First-principles data

- 3C-carborundum, Si on the C site: hybrid DFT (HSE06) zero-phonon line for electron capture in charge state +1 1.85 eV, reorganisation energy λ for electron capture by a centre of charge +1 0.41 eV, avg. phonon energy (e⁻ capture at q = +1) 85 meV, lower bound on the HR factor for electron capture at charge +1 4.8, classical activation energy for non-radiative electron capture by a centre of charge +1 1.28 eV, peak photon energy emitted if electron capture by the +1 charge state is radiative 1.44 eV
- monoclinic lanthanum monosilicate, interstitial Si: r2SCAN with HSE06 band edges (remark: further charges may be stable) no-phonon line energy for hole trapping by the defect in charge state 0 3.98 eV, lattice relaxation energy for hole capture by the 0 charge state 0.89 eV, mean phonon energy E$_{ph}$ for capture of a hole by the 0 charge state 58 meV, lower-bound Huang-Rhys factor for capture of a hole by the defect with charge 0 15.4, classical activation energy for non-radiative capture of a hole by the defect with charge 0 2.67 eV, luminescence peak if a centre of charge 0 captures a hole radiatively 3.09 eV